| crystal | system | method | remark | quadrupole coupling C_Q of ⁷¹Ga [MHz] |
|---|---|---|---|---|
| amorphous In-Ga-O with In:Ga = 2:1 | Ga atom (bonded to 4 O at 1.82 to 1.86 Å), defect-free, quenched sample 8 | r2SCAN with semicore states | such values missed their lab check; a learned potential made the glass | 17.3 |